Calculated properties

1. bare W(110), tetrakis(dimethylamido)hafnium adsorbed on a full inhibitor layer of 1,2,4-triazole (bound by triazole → C2H3N3*; 2.7 per nm²), 1.48 nm² cell: r2SCAN+rVV10 nearest-neighbour distance from the molecule's Hf to inhibitor N 2.23 Å, height of the precursor Hf atom above the topmost heavy atom of the undisturbed layer 2.6 Å, net Bader charge on the adsorbed molecule 0.06 e
2. clean (111) facet of Cu, (cyclopentadienyl)tris(dimethylamido)hafnium adsorbed on a full inhibitor layer of 1,2,4-triazole (bound by triazole → C2H2N3* + ½ H2; 5.4 per nm²), less one molecule per cell,, slab cell with a surface area of 1.48 nm²: r2SCAN+rVV10 (remark: the inhibitors move aside, over an unknown barrier) nearest-neighbour distance from the molecule's Hf to inhibitor N 2.39 Å, height of the precursor Hf atom above the topmost heavy atom of the undisturbed layer 2.5 Å, net Bader charge on the adsorbed molecule 0.64 e
3. bare Ru(0001), tetrakis(tert-butoxo)hafnium adsorbed on a full inhibitor layer of pyridine (bound by pyridine → pyridine*; 2.5 per nm²), less one molecule per cell,, 1.57 nm² cell: r2SCAN+rVV10 nearest-neighbour distance from the molecule's Hf to inhibitor N 2.48 Å, height of the precursor Hf atom above the topmost heavy atom of the undisturbed layer 2.1 Å, net Bader charge on the adsorbed molecule -0.04 e